First-principles data

formula & symmetry & system & functional & remark & result \\
\hline
magnesium oxide MgO & - & Pb$_{\mathrm{Mg}}$, charge state +2, free-carrier scattering neglected & PBEsol (partly with r2SCAN force constants) + T-matrix and Boltzmann transport & the same calculation in r2SCAN missed its lab check on dopants that give free carriers; the defect's scattering is probably a little low & phononic thermal conductivity at room temperature with 1 × 10¹⁷ defects per cubic centimeter 54.2 W/m·K; phononic thermal conductivity at room temperature with 1 × 10¹⁸ defects per cubic centimeter 53.7 W/m·K; κ$_L$ at room temperature with 1 × 10¹⁹ defects/cm³ 49.9 W/m·K; lattice thermal conductivity at room temperature for a defect concentration of 1 × 10²⁰ cm⁻³ 34.2 W/m·K; lattice thermal conductivity at room temperature for a defect concentration of 1 × 10²¹ cm⁻³ 12.0 W/m·K \\
reaction Ni(EtCp)2* → Ni(EtCp)* + (EtCp)* on Al/Ni-terminated NiAl(110) precovered with 7.3 CH3 per nm² & - & A = 1.64 nm² & optB88-vdW//rev-vdW-DF2 & the same calculation in rev-vdW-DF2 missed its lab check on clean surfaces' barriers; the barrier may be too high, as the path starts above the reactants' lowest state; a lower path, on which other bonds change too, may exist & forward activation barrier from the adsorbed reactant 2.62 eV; energy of the activated complex relative to the reactant in the gas phase 1.65 eV \\
wurtzite AlN & P63mc & W on Al's site, charge +1, spin 1, about C3v symmetry, nucleus: Al with 4 N at 1.86 to 1.92 Å, 2.96 Å from the atom with the most spin, mean of 3 alike & hybrid DFT (HSE06) & - & quadrupole coupling constant C$_Q$(²⁷Al) 6.04 MHz; quadrupole asymmetry parameter 0.81; net spin within the atom's Voronoi cell 0.015 electrons; spin-up minus spin-down s occupation in the atom's PAW sphere 0.004 electrons; l = 1 component of the spin population in the atom's PAW sphere 0.002 electrons; N$_d$↑ − N$_d$↓ in the atom's PAW sphere 0.003 electrons \\
(2×1) Ge(100) with H on every dimer atom, one each, plus 1.6 adsorbed HF per nm² & - & reaction HF(g) → HF(surface, split or whole), cell area 1.28 nm² & r2SCAN+rVV10 & this method missed its lab check on metals; a rebuilt layer, which a real surface needn't reach & ΔE$_r$ averaged over coverage from 0 to this value -0.55 eV; average reaction energy from 0.8 per nm² to this coverage -0.72 eV \\
uncovered (110) surface of TiO$_2$ with the rutile structure & - & ordered monolayer of the carboxylic acid C7H5F9O2 (R-COOH → RCOO* + H*, R = 1H,1H,2H,2H-perfluorohexyl, H* on a surface anion), 2.61 × 10¹⁴ molecules/cm², 1 per cell & rev-vdW-DF2 & sensitive to the slab's thickness & tail gauche bond count 0 per cell; mean number of adsorbate–substrate bonds 2 per molecule; average length of the bonds between the molecule's oxygen and surface titanium 2.07 Å \\
monoclinic ZrO$_2$ & P2$_1$/c & Ga$_{\mathrm{Zr}}$, net spin moment: 3 μB for charge +2, 2 μB for charge +1 & hybrid DFT (HSE06) & the same atoms are lower as another defect; such energies were too low in their lab check & vertical PL energy, conduction band electron captured by the defect at q = +2 3.82 eV \\
zinc oxide ZnO & - & F$_{\mathrm{O}}$-H$_{\mathrm{i}}$ complex, net spin moment: 1 μB for charge +1, 0 μB for charge 0 & DD-r2SCAN & one charge is never the lowest (negative U); the pair isn't bound at some charges; one vibration describes it poorly; from an extrapolated curve; such barriers missed their lab check, and real ones can be far lower & classical hole trapping barrier from configuration-coordinate potential energy curves, defect charge 0 before capture 0.02 eV \\
gas-phase dissociative ionization e⁻ + CrCp(CO)2(NO) → CrCp(CO)(NO)⁺ + CO + 2 e⁻ & - & - & ωB97M-V//ωB97X-D3(BJ) & not checked against measurements; far from the other functionals; the double hybrid and the other functionals disagree; a ground state's spin is unsure; spin-contaminated & 0 K thermochemical threshold energy 8.28 eV \\
pristine RuAl(110) & - & ordered monolayer of the alcohol C10H5F17O (R-OH → RO* + ½ H2, R = 1H,1H,2H,2H-perfluorodecyl), 3.19 × 10¹⁴ molecules/cm², 2 per cell & rev-vdW-DF2 & r2SCAN+rVV10's magnetism here may be an artefact & tail gauche bond count 0 per cell; mean number of adsorbate–substrate bonds 3 per molecule; average length of the bonds between the molecule's oxygen and surface aluminum 1.97 Å; average length of the bonds between the molecule's oxygen and surface ruthenium 2.34 Å \\
Si & - & Au$_{\mathrm{Si}}$-Li$_{\mathrm{i}}$ complex, charge state -1, total spin 1/2, approximate point group C1 & DD-PBE0 on HSE06 geometries & - & sum of Au atomic spin populations 0.18 electrons; sum of Li atomic spin populations 0.02 electrons; sum of Si atomic spin populations 0.81 electrons \\
SiO$_2$(101) surface in the α-cristobalite phase with a silanol number of 4.9 OH/nm² (single silanols) & - & etch step (*NH)Si(CH3)3 + HF(g) → *NH2 + SiF(CH3)3(g) (HF breaking the last Si-N back bond), in-plane cell area of 1.63 nm² & HSE06-D3(BJ)//r2SCAN+rVV10 & not checked against measurements & net energy change from isolated reactants to isolated products -0.55 eV; ΔE (separated reactants → adsorbed products) -1.11 eV; energy required to desorb the volatile reaction product 0.56 eV \\
niobium carbide NbC & Fm$\bar{3}$m & V_C–Cl complex, chlorine with 6 Nb and 12 C in its coordination shell & r2SCAN+rVV10 on rescaled r2SCAN geometries & not checked against measurements; the small cell strains the interstitial, raising its energy & E$_b$ of interstitial Cl to the vacancy (no ZPE, E$_b$ > 0 for attraction) 5.05 eV; energy released when the vacancy captures an interstitial Cl atom (positive if exothermic, with r²SCAN zero-point correction) 5.05 eV \\